DFT results

compound & symmetry & system & method & conduction-band deformation potential [eV] \\
\hline
ordered Sn$_{0.5}$Ge$_{0.5}$O$_{2}$ & Cmmm, #65 & - & strained cells' levels (r2SCAN, without spin-orbit coupling) & 11.8 \\
Bi$_{2}$SSe$_{2}$ & Pnma, #62 & - & strained cells' levels (r2SCAN, without spin-orbit coupling) & 2.0 \\
La$_{2}$MgO$_{6}$Pt & P2$_{1}$/c, #14 & - & strained cells' levels (r2SCAN, without spin-orbit coupling) & 4.3 \\
Ba5In4Te4S7 & Imm2 & - & strained cells' levels (r2SCAN, without spin-orbit coupling) & 2.9 \\
Be$_{2}$CuGaTe$_{4}$ & I$\bar{4}$2m, #121 & - & strained cells' levels (r2SCAN, without spin-orbit coupling) & 0.7 \\
LaGaSe2 & Pm & - & strained cells' levels (r2SCAN, without spin-orbit coupling) & 2.2 \\
KH & Fm-3m & - & strained cells' levels (r2SCAN, without spin-orbit coupling) & 0.1 \\
Cu$_{2}$S$_{3}$Si & Cmc2$_{1}$, #36 & - & strained cells' levels (r2SCAN, without spin-orbit coupling) & 3.2 \\
CdLi$_{2}$O$_{2}$ & P$\bar{3}$m1, #164 & - & strained cells' levels (r2SCAN, without spin-orbit coupling) & 3.2 \\
ordered ZnTe$_{0.5}$Se$_{0.5}$ & P$\bar{4}$m2, #115 & - & strained cells' levels (r2SCAN, without spin-orbit coupling) & 5.1 \\
beta-GaSe & - & - & strained cells' levels (r2SCAN, without spin-orbit coupling) & 3.1 \\
CuCdAlTe3 & Cm & - & strained cells' levels (r2SCAN, without spin-orbit coupling) & 5.4 \\
SrBiO3 & P21/c & - & strained cells' levels (r2SCAN, without spin-orbit coupling) & 4.2 \\
monoclinic Cu$_{2}$GeS$_{3}$ & - & - & strained cells' levels (r2SCAN, without spin-orbit coupling) & 6.3 \\
S$_{6}$Sb$_{3}$Y & P2$_{1}$/m, #11 & - & strained cells' levels (r2SCAN, without spin-orbit coupling) & 2.6 \\
AlCdSbTe & R3m, #160 & - & strained cells' levels (r2SCAN, without spin-orbit coupling) & 5.0 \\
ordered Cd$_{0.8}$Zn$_{0.2}$Se & R3m, #160 & - & strained cells' levels (r2SCAN, without spin-orbit coupling) & 4.5 \\
ordered Mg$_{0.2}$Zn$_{0.8}$Se & I$\bar{4}$, #82 & temperature: 900, bands: hse06, carriers: electrons, doping: 19 & strained cells' levels (r2SCAN, without spin-orbit coupling) & 5.8 \\
HgN$_{2}$Si & Pna2$_{1}$, #33 & - & strained cells' levels (r2SCAN, without spin-orbit coupling) & 3.9 \\
InTe & P63/mmc & temperature: 300, bands: hse06, carriers: electrons, doping: 19 & strained cells' levels (r2SCAN, without spin-orbit coupling) & 2.3 \\
NbO$_{8}$ScSe$_{2}$ & P2$_{1}$/c, #14 & - & strained cells' levels (r2SCAN, without spin-orbit coupling) & 0.6 \\
BaIn$_{2}$Sb$_{4}$ & Pnma, #62 & - & strained cells' levels (r2SCAN, without spin-orbit coupling) & 2.3 \\
CdSe & P3221 & - & strained cells' levels (r2SCAN, without spin-orbit coupling) & 4.1 \\
pyrite-type CdSe2 & Pa-3 & - & strained cells' levels (r2SCAN, without spin-orbit coupling) & 2.6 \\